First-principles data

formula, symmetry, system, method, remark, result
Na3In2GaO6, P-31m, -, DFT (r2SCAN), -, static εr 11
Hf₃Ge₃N₈, #166, "+3% biaxial strain in the (11-20) plane, other dimensions held", OFR2, -, strain energy per atom 30.43 meV per atom; mean in-plane normal stress in the tension-positive convention 13.41 GPa
Nb₄N₅, #87, "+1.6% biaxial strain in the (001) plane, other dimensions held", DFT (r2SCAN), without LO-TO splitting, highest phonon wavenumber at q = 0 (without LO–TO splitting) 615 cm⁻¹
WVRh₆, #187, -, WC, -, D(E) averaged from about 0.2 eV below to about 0.2 eV above EF 0.652 states/eV per atom
C11b Cr₂Al, #139, -1.6% biaxial strain in the (110) plane, DFT (r2SCAN), -, relative change in the (110) interplanar spacing 1.029 %
ZrTa₂VSi₂, #8, -, r2SCAN+SOC, -, volume per atom 16 Å^3/atom
Ba2RuRhSn2, P-4m2, -, AM05+SOC, -, D(E) averaged from about 0.2 eV below to about 0.2 eV above EF 0.699 states/eV per atom
Na2TiSe3, Imm2, -, DFT-PBEsol, -, "softest optical mode frequency at q = 0 (negative if unstable) 34.02 cm⁻¹; relative permittivity εr (electronic contribution, averaged over directions) 4.560; long-wavelength index of refraction (isotropic average) 2.135"